When Mn₃InC (space group Pm3̄m) (ferromagnetic) is calculated with DFT-r2SCAN, the calculated E_gap is 0.00 eV.
When Ga₂AlBN₄ (space group P3m1) is calculated with DFT (LDA), the calculated E_gap is 2.47 eV.